At the r²SCAN+SOC level, the point defect Li_V in D022 vanadium trialuminide (1/9 substitution) shows a near-Fermi-level density of states (DOS, window half-width ≈ 0.4 eV) of 0.257 states/eV per atom.
According to hybrid DFT (HSE06), the point defect La_Sr (site 2 of 2) in Sr3Cu4As4 [P-3m1] (1/9 substitution) has a near-Fermi-level density of states (DOS, window half-width ≈ 0.4 eV) of 0.295 states/eV per atom.
At the DFT (r2SCAN) level, the point defect Ge_Al (site 4 of 6) in Co7Al12 [P-1] (1/24 substitution) shows a near-Fermi-level density of states (DOS, window half-width ≈ 0.4 eV) of 0.503 states/eV per atom.
According to vdW-DF-cx, the point defect Te_Se (3-fold site) in LaZr4Se8 [R-3m] (1/16 substitution) has a near-Fermi-level density of states (DOS, window half-width ≈ 0.4 eV) of 0.448 states/eV per atom.
According to vdW-DF2, the point defect Fe_Co in TiCo2P2 [P-3m1] (dopant: Fe, 16.7%) has a near-Fermi-level density of states (DOS, window half-width ≈ 0.4 eV) of 0.891 states/eV per atom.
According to DFT (PBEsol), the point defect Ga_Ge in CaScCu2Ge2 [P-3m1] (dopant: Ga, 25%) has a near-Fermi-level density of states (DOS, window half-width ≈ 0.4 eV) of 0.377 states/eV per atom.
At the mBEEF level, the point defect Cl_S (site 3 of 7) in TaW3S7Te [P1] (1/14 substitution) shows a near-Fermi-level density of states (DOS, window half-width ≈ 0.4 eV) of 0.222 states/eV per atom.
At the DFT (r2SCAN) level, the point defect P_N (site 1 of 4) in HfNbCN [P4mm] (dopant: P, 12.5%) shows a near-Fermi-level density of states (DOS, window half-width ≈ 0.4 eV) of 0.335 states/eV per atom.
At the BLYP level, the point defect Mg_Ru in orthorhombic ruthenium diboride (1/8 substitution) shows a near-Fermi-level density of states (DOS, window half-width ≈ 0.4 eV) of 0.265 states/eV per atom.
According to r²SCAN+SOC, Mo substituting for Hf in HfPdSn [P63mc] (1 in 12) has a near-Fermi-level density of states (DOS, window half-width ≈ 0.4 eV) of 0.297 states/eV per atom.
At the HISS level, Ta2Fe3Sn [P6_3/mmc] shows a near-Fermi-level density of states (DOS, window half-width ≈ 0.4 eV) of 0.501 states/eV per atom, a spin polarization near E_F of -12.87 % and a largest local magnetic moment (spin contribution) of 3.120 μ_B.
According to HSE03, Ba5Ge2Bi [I4/mcm] has a near-Fermi-level density of states (DOS, window half-width ≈ 0.4 eV) of 0.392 states/eV per atom.
According to DFT (r2SCAN), the neutral point defect B_i in CoAl3 [Cmcm] (24-atom supercell) has a near-Fermi-level density of states (DOS, window half-width ≈ 0.4 eV) of 0.325 states/eV per atom.
At the HSE12s level, Ni5S7O [Cm] shows a near-Fermi-level density of states (DOS, window half-width ≈ 0.4 eV) of 0.253 states/eV per atom.
According to hybrid DFT (HSE06), Sc8AsP3Se4 [R-3m] has a near-Fermi-level density of states (DOS, window half-width ≈ 0.4 eV) of 0.313 states/eV per atom and an excess enthalpy over a mechanical mixture of R-3m Sc2AsSe and R-3m Sc2PSe of 1.705 meV/atom.
According to HSE03, Ir2Ni8Zn [C2/m] has a near-Fermi-level density of states (DOS, window half-width ≈ 0.4 eV) of 0.870 states/eV per atom.